Simulation summary

When Pd4SnSb12 in Im-3 is calculated with r2SCAN meta-GGA, the theoretical density is 7.68 g/cm3, the formation energy with respect to competing phases is 70 meV per atom, the energy of cohesion is 3.13 eV atom⁻¹ and the density of states at the Fermi energy is 0.47 per eV per atom.